First-principles data

Compound & Symmetry & Case & Theory & Remark & Work function Φ [eV] \\
\hline
LaPdSn & P-62m & (10-10) surface, 19.7 Å film & HSE06 & - & 2.68 \\
CaCu2Si & P63/mmc & (10-10) surface, 10.5 Å film & r2SCAN+rVV10 & - & 3.51 \\
Pt2Cu & Cmcm & (001) surface, 9.7 Å film & r2SCAN+SOC & - & 5.36 \\
TaPt$_8$ (110) & I4/mmm, no. 139 & thickness t = 11.8 Å & PBEsol & - & 5.44 \\
Ni$_2$AuIn (10$\bar{1}$0) & P6mm, no. 183 & thickness t = 14.6 Å & r2SCAN & - & 4.50 \\
Mg$_4$Sc$_3$Ag (110) & P4/mmm, no. 123 & thickness t = 4.9 Å & r2SCAN+SOC & - & 3.68 \\
La$_5$Cu$_4$Zn (101) & P4/mmm, no. 123 & thickness t = 3.5 Å & vdW-DF & - & 1.97 \\
ZrNb2C2 & Immm & (100) surface, 8.1 Å film & r2SCAN & - & 3.37 \\
La2AlSi & P21/m & (110) surface, 10.0 Å film & TM & - & 2.75 \\
Au$_3$SbBi$_2$ (100) & Cmcm, no. 63 & thickness t = 13.6 Å & PBEsol & - & 4.25 \\
AgCu$_2$GaS$_4$ (110) & Pmn2$_1$, no. 31 & thickness t = 9.7 Å & r2SCAN+SOC & - & 5.93 \\
ScCoPdAl (110) & F$\bar{4}$3m, no. 216 & thickness t = 8.7 Å & PBEsol & - & 4.04 \\
BaMg$_2$AgSi (100) & I4mm, no. 107 & thickness t = 9.1 Å & r2SCAN+SOC & - & 3.05 \\
V4NiGa & Cmmm & (100) surface, 3.9 Å film & LDA & - & 4.66 \\
Sr2AgAl & P21/m & (010) surface, 9.3 Å film & r2SCAN & - & 2.82 \\
MgSc$_2$In (110) & Pmmm, no. 47 & thickness t = 10.3 Å & r2SCAN & - & 3.89 \\
Ag$_2$TcBr$_6$ & - & free-standing 2D crystal & r2SCAN & - & 6.01 \\
ThPt2 & I4/mmm & (100) surface, 4.1 Å film & PBEsol & - & 4.02 \\
HfAuAl & P-6m2 & (11-20) surface, 4.4 Å film & r2SCAN & - & 4.56 \\
Sc4AsS3 & I4/mmm & (100) surface, 7.8 Å film & r2SCAN & - & 2.96 \\
YNiSn (10$\bar{1}$0) & P$\bar{6}$2m, no. 189 & thickness t = 12.5 Å & r2SCAN+rVV10 & - & 3.36 \\
Ru4Ir & R-3m & (10-11) surface, 4.6 Å film & LDA & - & 5.13 \\
Ca$_2$O$_2$Cl$_3$ (010) & C2/m, no. 12 & thickness t = 4.0 Å & r2SCAN & - & 6.66 \\
Ti$_3$Co$_2$ (110) & P4/mmm, no. 123 & thickness t = 6.2 Å & r2SCAN+rVV10 & doubtful & 4.16 \\
Pt$_5$PdCu$_4$ (110) & P4/mmm, no. 123 & thickness t = 5.8 Å & r2SCAN & - & 5.31 \\
Zr$_3$TiTe$_8$ & - & free-standing 2D crystal & PBEsol & - & 4.86 \\
CaMgAuIn & - & (110) surface slab, about 12 Å thick, orientation given in the ordered crystal's axes, with zinc in place of the outermost indium & HSE12s & - & 3.73 \\
TaMnCo$_2$ (110) & Fm$\bar{3}$m, no. 225 & thickness t = 8.3 Å & vdW-DF-C09 & doubtful: the result may owe much to the strain of another method's geometry & 4.50 \\
KOsOCl4 & - & substitutional rubidium impurity at the potassium site in a sheet, sublattice concentration 1/4 & mBEEF & - & 7.13 \\
rhombohedral Ni3Se2 & R32 & (10-10) surface, 10.3 Å film & LDA & - & 5.22 \\
Ag2CrO2 & P-3m1 & (10-10) surface, 5.0 Å film & r2SCAN & - & 4.70 \\
Hf$_2$Sn (101) & I4/mcm, no. 140 & thickness t = 12.9 Å & PBEsol & - & 3.74 \\